First-principles data

r²SCAN+rVV10 and r²SCAN gives Au2O(SeO3)2 (Pba2, #32) an electron Frohlich coupling of 0.848, an electron polaron binding of 60 meV, an electron polaron mass of 1.2 m_e and a mean longitudinal polar phonon of 71 meV.

r2SCAN gives ScGaAl2O6 (C2/c, #15) an electron Frohlich coupling of 1.83, an electron polaron binding of 150 meV, an electron polaron mass of 0.67 m_e, a hole Frohlich coupling of 4.66, a hole polaron binding of 403 meV and a mean longitudinal polar phonon of 80 meV.

r²SCAN+rVV10 and r²SCAN predicts that Cu2WTe4 (P-42m) has an electron Frohlich coupling of 0.262, an electron polaron binding of 3.5 meV, an electron polaron mass of 1.0 m_e, a hole Frohlich coupling of 0.247, a hole polaron binding of 3.1 meV and a hole polaron mass of 0.64 m_e.

r2SCAN gives InF2 (C2/c) an electron Frohlich coupling of 3.86, an electron polaron binding of 122 meV, an electron polaron mass of 1.3 m_e, a hole Frohlich coupling of 5.98 and a mean longitudinal polar phonon of 30 meV.